1. wurtzite-structure ZnO with 8.33% of its cation sites occupied by Be, (0001) film, in-plane biaxial strain +3%, a single quasi-random Zn44Be4O48 configuration: r²SCAN+rVV10 mean Z*⊥(Zn), perpendicular to c 2.10 e, mean Z*zz of Zn (z ∥ c) 2.13 e, mean Z*⊥(Be), perpendicular to c 2.00 e, mean Z*zz of Be (z ∥ c) 1.96 e, mean Z*⊥(O), perpendicular to c -2.10 e, mean Z*zz of O (z ∥ c) -2.11 e